the Ca4Mg3 (10-10) surface (R-3) (film 8.6 angstroms in thickness) was studied in DFT-PBEsol, where its work function equals 3.0 eV.

The (001) surface of NpB12 (Fm-3m) (3.7 Å film) was studied in DFT-PBEsol, where its work function equals 5.9 eV.

Within HSEsol, the BaNi2Ga2 (100) surface (I4/mmm) (film 6.2 angstroms in thickness) is found to have a work function of 3.3 eV.

Within r2SCAN+SOC, the CaY2Au3 (101) surface (P4/mmm) (film 10.1 angstroms in thickness) is found to have a work function of 3.4 eV.